First-principles data

HSE06 predicts that rhombohedral Mn$_4$HgSTe$_4$ (space group R3m) (remark: not the ground state) has a ρ of 5.117 g/cm³, an average nearest-neighbor distance of 2.683 Å, a length of lattice vector a of 4.457 Å, a lattice parameter c of 54.49 Å and a mean bond length between the Mn site and its 4 nearest neighbours of 2.715 Å.